Computed values

Compound & Space group & Method & Remark & Result \\
\hline
C$_{6}$H$_{12}$MnN$_{8}$O$_{4}$ & P$\bar{1}$, no. 2 & r2SCAN+rVV10 & - & second-order elastic constant C$_{44}$ 13.6 GPa; second-order elastic constant C$_{55}$ 6.7 GPa; second-order elastic constant C$_{66}$ 9.2 GPa; second-order elastic constant C$_{14}$ 3.1 GPa; second-order elastic constant C$_{15}$ -0.9 GPa; second-order elastic constant C$_{16}$ 3.9 GPa \\
Y$_{2}$ReO$_{5}$ & I4/m, no. 87 & HSE06 & - & calculated E$_{g}$^dir 2.04 eV; calculated band gap with SOC 1.90 eV; calculated lowest direct bandgap including spin-orbit interaction 1.92 eV \\
Ba$_{5}$Er$_{2}$Al$_{2}$ZrO$_{13}$ & P6$_{3}$/mmc, no. 194 & HSE06 & 4f levels left out & calculated E$_{g}$^dir 3.91 eV \\
Nb$_{2}$Pd$_{4}$Pt & C2/m, no. 12 & r2SCAN & - & average Bader volume per Nb atom 12.9 Å^3; average Bader volume per Pd atom 16.2 Å^3; average Bader volume per Pt atom 18.2 Å^3 \\